First-principles data

Crystal, Space group, Method, Remark, Electron effective mass m* [m_0]
C16H10CdN4S4, C2, rVV10, doubtful, 1.05